Calculated properties

Crystal  Space group  Functional  Remark  Result
LiLaPt$_{2}$Al$_{2}$  P-3m1  DFT-LDA  doubtful: it includes the strain energy of another functional's geometry  energy of formation -0.93 eV per atom
cubic YOH  F-43m  r2SCAN meta-GGA  -  volume 12.2 Å³ per atom
Pt$_{3}$Ti$_{2}$CuAl$_{6}$  Cmmm  PET-OMat-S (machine-learned potential)  -  shear modulus (Hill average) 51.88 GPa; Young's modulus (Hill average) 138.9 GPa; Poisson's ratio (Hill average) 0.339; longitudinal speed of sound in a polycrystal 5.032 km/s; transverse speed of sound in a polycrystal 2.483 km/s; elastic Debye temperature 337.2 K
SrCaFeGeO$_{6}$  F-43m  HSE06 hybrid DFT  -  calculated band gap 0.00 eV